crystal & space group & method & remark & result \\
\hline
RbRu2O5F & I41md & DFT-HSE06 & - & theoretical least direct gap 1.50 eV; density 4.92 g/cm³ \\
monoclinic Li$_{4}$MgReO$_{6}$ & C2, monoclinic & DFT-r2SCAN & - & theoretical least direct gap 0.48 eV \\
tetragonal Nb$_{2}$Co$_{2}$GaSb & I-42d, tetragonal & DFT-HSE06 & - & theoretical least direct gap 1.26 eV \\
monoclinic K$_{2}$Y$_{4}$Cu$_{4}$Se$_{9}$ & C2/m, monoclinic & DFT-HSE06 & - & theoretical least direct gap 1.80 eV \\
triclinic Hf$_{3}$TaO$_{7}$N & P1, triclinic & DFT-r2SCAN & - & theoretical least direct gap 3.67 eV \\
CuTaMoO6 & R3 & DFT-HSE06 & - & theoretical least direct gap 1.54 eV \\
TlLuSe2 & R-3m & HSE06+D3 & - & theoretical least direct gap 2.46 eV; theoretical band gap with spin-orbit coupling 1.23 eV; density 8.36 g/cm³; energy above competing phases -81 meV/atom \\
LiFeO2 & P41212 & DFT-r2SCAN & - & theoretical least direct gap 2.61 eV \\
triclinic V$_{2}$MoO$_{8}$ & P1, triclinic & DFT-HSE06 & - & theoretical least direct gap 3.65 eV \\
triclinic Cs$_{34}$Sr$_{7}$S$_{24}$ & P1, triclinic & DFT-HSE06 & - & theoretical least direct gap 2.95 eV \\
triclinic Rb$_{3}$NiO$_{2}$(O$_{2}$)$_{2}$ & P1, triclinic & r²SCAN+U & - & theoretical least direct gap 0.66 eV \\
tetragonal PbAu$_{2}$S$_{2}$ & I4$_{1}$/amd, tetragonal & DFT-HSE06 & - & theoretical least direct gap 1.80 eV \\
Cd3In2S6 & P3m1 & DFT-HSE06 & - & theoretical least direct gap 1.49 eV \\
tetragonal Mg$_{2}$BeAs$_{2}$ & I-42d, tetragonal & DFT-HSE06 & - & theoretical least direct gap 1.38 eV \\
monoclinic LiHoO$_{2}$ & P2$_{1}$/c, monoclinic & DFT-HSE06 & 4f levels left out & theoretical least direct gap 5.67 eV \\
tetragonal KN$_{3}$ & - & DFT-HSE06 & - & theoretical least direct gap 5.53 eV \\
rhombohedral Cs$_{3}$Sn$_{3}$Bi & R3m, rhombohedral & DFT-HSE06 & - & theoretical least direct gap 1.46 eV \\
triclinic HfMoO$_{4}$(TeO$_{3}$) & P-1, triclinic & DFT-HSE06 & - & theoretical least direct gap 4.96 eV \\
hexagonal K$_{4}$Au$_{2}$O & P-62m, hexagonal & DFT-HSE06 & - & theoretical least direct gap 1.66 eV \\
Zn2P2Se6 & R-3 & DFT-HSE06 & - & theoretical least direct gap 2.49 eV \\
orthorhombic NaPdF$_{3}$ & Pnma, orthorhombic & DFT-HSE06 & - & theoretical least direct gap 3.84 eV; density 4.62 g/cm³; energy above competing phases 23 meV/atom \\
orthorhombic Cd$_{3}$SnAs$_{2}$Te$_{2}$ & Pmc2$_{1}$, orthorhombic & DFT-HSE06 & - & theoretical least direct gap 0.48 eV \\
rhombohedral Li$_{2}$Mg$_{3}$SnTe$_{2}$ & R-3m, rhombohedral & DFT-HSE06 & - & theoretical least direct gap 1.03 eV \\
tetragonal RbCaCl$_{2}$F & P4/mmm, tetragonal & DFT-HSE06 & - & theoretical least direct gap 6.93 eV \\